Simulation summary

| Compound | Symmetry | Method | Result |
|---|---|---|---|
| LiSrNp2O8 | C2/m | r²SCAN | states at Fermi level with spin-orbit coupling 0.58 per eV per atom |
| Cr2Rh9Ir | P4/mmm | r²SCAN | states at Fermi level with spin-orbit coupling 0.94 per eV per atom; cohesive energy with spin-orbit coupling 5.16 eV/atom |
| TaNiPt2 | Pmmn | r²SCAN | states at Fermi level with spin-orbit coupling 0.49 per eV per atom; cohesive energy with spin-orbit coupling 6.29 eV/atom |
| Al6AuGe4La2 | R-3m | r²SCAN | states at Fermi level with spin-orbit coupling 0.25 per eV per atom |
| NbPtTi2 | Ama2 | r²SCAN | states at Fermi level with spin-orbit coupling 0.74 per eV per atom; cohesive energy with spin-orbit coupling 5.86 eV/atom |
| Ag3Au7Zn2 | P2/m | r²SCAN | states at Fermi level with spin-orbit coupling 0.28 per eV per atom |
| Ca6Co2Sn7 | C2/m | r²SCAN | states at Fermi level with spin-orbit coupling 0.26 per eV per atom |
| In2GaBi | P4/mmm | r2SCAN+rVV10 | states at Fermi level with spin-orbit coupling 0.42 per eV per atom |
| AsBi5Sr8 | I-4 | r2SCAN+rVV10 | states at Fermi level with spin-orbit coupling 0.37 per eV per atom |
| PtRh3Zn4 | R-3m | r²SCAN | states at Fermi level with spin-orbit coupling 0.38 per eV per atom; cohesive energy with spin-orbit coupling 3.85 eV/atom |
| Cu2PuS3 | P21/m | r2SCAN+rVV10 | states at Fermi level with spin-orbit coupling 0.28 per eV per atom |
| Bi4Hf | P4/mcc | r2SCAN+rVV10 | states at Fermi level with spin-orbit coupling 0.61 per eV per atom |
| HfTi | Cmcm | r²SCAN | states at Fermi level with spin-orbit coupling 0.89 per eV per atom; cohesive energy with spin-orbit coupling 5.32 eV/atom |
| ordered YSb0.8As0.2 | I4/mmm | r2SCAN+rVV10 | states at Fermi level with spin-orbit coupling 0.12 per eV per atom |
| MgCdPo2 | R3m | r2SCAN+rVV10 | states at Fermi level with spin-orbit coupling 0.008 per eV per atom |
| HfNb3B4 | Pmm2 | r²SCAN | states at Fermi level with spin-orbit coupling 0.23 per eV per atom; cohesive energy with spin-orbit coupling 7.07 eV/atom |